Computed values

When Ti on Si's site near the interface of pseudomorphic Si0.75Ge0.25 on Si(001) (2.1 Å into the Si0.75Ge0.25 from interface 1, at a site bonded to 4 Si) is calculated with HISS (remark: one site in one model), the transition level above valence band of Si0.75Ge0.25 (0/-1) is 0.65 eV. When an O vacancy with added F near the interface of SiO2 on Si0.75Ge0.25(001) strained to Si (distance from interface 1 into the amorphous SiO2: 5.6 Å) is calculated with TASK (remark: one site in one model; the same calculation in HSE06 missed its lab check), the transition level above valence band of Si0.75Ge0.25 (+1/0) is 0.71 eV and the transition level above valence band of Si0.75Ge0.25 (0/-1) is 0.64 eV. We ran HISS on the H interstitial near the interface between HfO2/SiO2 and Si0.75Ge0.25(001) strained to Si (1.4 Å from the upper (001) face of Si0.75Ge0.25, interface 1, into amorphous SiO2, bonded to 2 Si (charge +1) or 1 Si (charge -1)) (remark: one site in one model; its rebonding leaves an atom further out short of a bond; its depth differs with its charge; the same calculation in HSE06 missed its lab check) and found that its transition level above valence band of Si0.75Ge0.25 (+1/0) is 0.48 eV.